MACE-MPA-0 (machine-learned potential) predicts that Sn4LiCsCl10 in I422, #97 has a volume of 30.5 Å³/atom.

r2SCAN meta-GGA predicts that Ru6Ti2C in Fm-3m, #225 has a formation energy of -0.32 eV/atom.

AM05 gives GaTa6Si in P-6m2, #187 a density of states within about 0.2 eV of the Fermi level of 1.236 states/eV per atom.

rMS-RPBEl gives TiTa3C2Si2 in P3m1, #156 a formation energy of -0.60 eV/atom.

r2SCAN meta-GGA predicts that Sc2Se2Te in R3m, #160 has an electron effective mass of 0.51 m_e.

HSE06 hybrid DFT gives HfFr2F6 in P-3m1, #164 a formation energy of -3.58 eV/atom.

r²SCAN+rVV10 predicts that triclinic rubrene (C42H28) (remark: doubtful) has a hole mass (harmonic mean over directions) of 2.356 m_e.

OFR2 predicts that Bi3SnO7 in C222_1, #20 (remark: doubtful: it includes the strain energy of another functional's geometry) has a formation energy of -1.32 eV/atom.

TM gives MnS2 in R-3m, #166 a density of states within about 0.2 eV of the Fermi level of 0.243 states/eV per atom, a spin polarisation near the Fermi level of -14.18 % and a largest spin moment on one atom of 2.852 μB. When MnS2 (Pa-3) is measured, the ordered moment is 5 μB (for Mn, 4.2 K).

HSE06 hybrid DFT gives Cs2O in R-3m, #166 a calculated smallest direct gap of 2.115 eV.

HSE06 hybrid DFT predicts that CuGe2O5 in P-1, #2 has a magnetic moment of 0.12 μB/atom.

DFT-LDA gives Zr4N3 in R3m (+0.8% biaxial strain in the (0001) plane) a calculated band gap of 0.00 eV.

PET-OMat-S (machine-learned potential) gives Mn2Ni3 in R-3m (-2.4% biaxial strain in the (10-10) plane) an energy relative to the unstrained cell of 15.45 meV/atom and a mean in-plane stress, positive in tension of -9.845 GPa.

WC gives LaY3Co2In2 in Cm (+2% biaxial strain in the (001) plane, other dimensions held) a density of states within about 0.2 eV of the Fermi level of 0.729 states/eV per atom.

GFN1-xTB (tight binding) gives ordered Si0.5Ge0.1Sn0.4 in R3m, #160 (+0.5% isotropic strain within the (10-10) plane) a volume of 26.6 Å³/atom.

HSE06 hybrid DFT predicts that Au7Ge in Fm-3m has a calculated band gap of 0.00 eV.

r2SCAN meta-GGA gives FePSe in P2_1/c, #14 (uniaxially strained by -1.5% along [001]) a volume of 14.3 Å³/atom.

r2SCAN meta-GGA predicts that ZnGaAlS4 in I-4 (-2.4% biaxial strain in the (001) plane) has a strain normal to the (001) plane of 2.288 %.

DFT (PBEsol) gives MnAlSb2O8 in Cmmm, #65 (constrained to the CrMnSb2O8 lattice) a magnetic moment of 0.33 μB/atom.

HSE06 hybrid DFT predicts that AlPt7 in Fm-3m, #225 (remark: doubtful: the average over energy may be far from the value at the Fermi level itself, and can even change the other way) has a density of states within about 0.2 eV of the Fermi level of 0.861 states/eV per atom.

SevenNet-l3i5 (machine-learned potential) predicts that Sb4Ta2O11 in P-1, #2 has a formation energy of -1.94 eV/atom.

r2SCAN meta-GGA gives NbAg2LiSe4 in P-42m, #111 a bulk modulus of 17 GPa.

r2SCAN meta-GGA gives PbSiCl6 in Fm-3m, #225 a formation energy of -1.09 eV/atom.

LAK gives SnAlFe in I4mm, #107 (+0.75% isotropic strain within the (001) plane) (remark: doubtful: the cells may be in different spin or electronic states, so their differences needn't come from the stated change) an energy relative to the unstrained cell of -7.680 meV/atom.